At the DFT (r2SCAN) level, Mg3Hf5ZrIn3 (P-1) shows a formation energy per atom of -0.12 eV per atom.
At the PBEsol+D3(BJ)-ATM level, CdBeO2 (I-42d, tetragonal) (at 12 GPa) shows a volume of 9.4 Å3/atom.
According to hybrid DFT (HSE06), Ba2CdCaSe4 (P2/m) has a calculated electronic band gap of 2.29 eV.
At the hybrid DFT (HSE06) level, VFeF6 (R-3) (+2% biaxial strain in the (0001) plane) (remark: doubtful: the cell's symmetry or starting geometry may have kept it from a lower structure) shows a calculated electronic band gap of 2.26 eV.
According to MACE-MPA-0 (machine-learned potential), VSe (P6_3/mmc, hexagonal) (-1.6% biaxial strain in the (0001) plane) (remark: not the ground state) has a lowest zone-centre optic mode frequency (negative when imaginary) of 160.0 cm^-1.
At the DFT-PBEsol level, ScGaAl2N4 (P4mm) shows a formation energy per atom of -1.19 eV per atom.
At the PET-MAD-S 1.6+D3(BJ) (machine-learned potential) level, Sr2SeH2 (I4/mmm, tetragonal) (remark: without LO-TO splitting) shows a highest optical phonon frequency at Γ of 981 cm^-1.
At the DFT (r2SCAN) level, InY2Se (R-3m, rhombohedral) shows a mass per unit volume of 5.790 g/cm^3, a ⟨d_NN⟩ of 2.951 Å, a lattice constant a of 3.982 Å, a lattice constant c of 23.28 Å and an average distance from the Y site to its 3 nearest neighbors of 2.890 Å.